Q: What does hybrid DFT (HSE06) give for Ba3SeTe2 in P-3m1?
A: The lattice constant a is 4.878 Å, the cell parameter along the c axis is 11.99 Å, the mass per unit volume is 5.016 g/cc, the mean nearest-neighbour distance is 3.432 Å and the Ba–neighbour distance averaged over the 6 closest atoms is 3.454 Å.

Q: What does DFT (r2SCAN) give for Au1 H3 Ti3 in #223?
A: The lattice constant a is 5.269 Å.

Q: What does DFT (r2SCAN) give for Ge1 Ni2 Sr1 in #166?
A: The lattice constant a is 4.096 Å, the cell parameter along the c axis is 15.72 Å, the mass per unit volume is 6.057 g/cc, the mean nearest-neighbour distance is 2.530 Å and the shortest interatomic distance d_min is 2.388 Å.

Q: What does DFT (r2SCAN) give for Zr2V3Ru in P63/mmc?
A: The lattice constant a is 5.281 Å and the cell parameter along the c axis is 8.184 Å.